Simulation summary

Task: estimate the MACE-MPA-0 (machine-learned potential) result for the (001) tetragonal NbCoSi surface (space group P4/nmm) (t_film = 6.2 Å).
Answer: E_surf 2.3 J m-2

Q: What does GGA-PBEsol give for the (001) monoclinic CsAlSe₂ surface (space group C2/c) (t_film = 16.6 Å)?
A: The valence band maximum below the vacuum level is 5.2 eV.

Q: What does r²SCAN give for the (010) monoclinic Pb₆S₂SeTe₃ surface (space group C2/m) (t_film = 19.7 Å)?
A: The electron affinity χ is 3.9 eV.

Q: What does HSE give for the neutral Al vacancy (V_Al) (site 2 of 3) in tetragonal La₂Au₃Al₄Ge (space group P4̄m2) (30-atom supercell, referenced to the pure elements) (remark: doubtful: it includes the strain energy of another functional's geometry)?
A: The ΔEf is 2.3 eV.

Q: What does GGA-PBEsol give for trigonal HfV₈Mo₃ (space group P3m1)?
A: The electronic density of states near the Fermi level (within about 0.4 eV) is 0.830 states/eV per atom.

Q: What does HSE give for GeSi11 (space group P31m)?
A: The theoretical largest Eg near the Fermi energy is 0.963 eV and the theoretical E_LUMO − E_HOMO is 0.963 eV.

Task: estimate the HSE result for a P substitutional on Se (P_Se) (next to 3 Cd and 1 Mg) in rhombohedral MgCd₅S₂Se₄ (space group R3) (1/8 substitution).
Answer: theoretical largest Eg near the Fermi energy 0.719 eV, theoretical E_LUMO − E_HOMO 0.694 eV, net spin magnetisation per cell 1 μB and largest atomic spin magnetic moment 0.445 μB

Task: estimate the PBEsol+SOC result for trigonal Fe₂Al (space group P3̄m1).
Answer: electronic density of states near the Fermi level (within about 0.2 eV) 0.592 states/eV per atom, largest atomic spin magnetic moment 2.102 μB and maximum absolute site-resolved orbital moment m_orb 0.040 μB

Q: What does r²SCAN give for the neutral C vacancy (V_C) (site 1 of 6) in triclinic GeSi₃C₃Sn (space group P1) (32-atom supercell)?
A: The average outward movement of the atoms coordinating the defect site is 0.105 Å and the largest displacement magnitude among host-lattice atoms is 1.225 Å.

Task: estimate the HSE result for the neutral Mn vacancy (V_Mn) (site 1 of 2) in triclinic MgMn₂P₂O₈F₂ (space group P1̄) (30-atom supercell).
Answer: theoretical largest Eg near the Fermi energy 1.821 eV, theoretical E_LUMO − E_HOMO 1.821 eV, net spin magnetisation per cell 3 μB and largest atomic spin magnetic moment 2.763 μB

Q: What does WC give for rhombohedral Pt₃Ni₄ (space group R3m)?
A: The theoretical bandgap is 0.0 eV.

Task: estimate the r²SCAN+D3(BJ) result for the (112̄0) trigonal Sr₂YS₃ surface (space group P3̄m1) (t_film = 8.1 Å).
Answer: E_surf 1.2 J m-2

Task: estimate the GGA-PBEsol result for the neutral Si vacancy (V_Si) (next to 3 C and 1 Ge) in trigonal ordered Ge₂.₅Si₂.₅C (space group P3m1) (36-atom supercell, referenced to the pure elements) (remark: doubtful).
Answer: ΔEf 0.6 eV

Task: estimate the r²SCAN result for a (010) thin film of Ag₂AlF₅ (~14 Å thick, indexed on the ordered crystal's axes, outermost F replaced by H).
Answer: electron affinity χ 4.5 eV

Task: estimate the BLYP result for the (010) surface of Si2C (space group P2/m) (7.7 Å film).
Answer: workfunction 4.1 eV

Q: What does r²SCAN give for a P substitutional on Ge (P_Ge) (next to 4 Si) in monoclinic ordered Ge₀.₂₅Si₀.₇₅ (space group Pm) (1/8 substitution)?
A: The cell length a is 6.715 Å, the unit-cell edge length b is 3.860 Å, the c-axis lattice parameter is 12.69 Å, the ⟨d⟩ from the doped site to its 4 NNs is 2.360 Å and the ΔV_atom/V_atom is -0.848 %.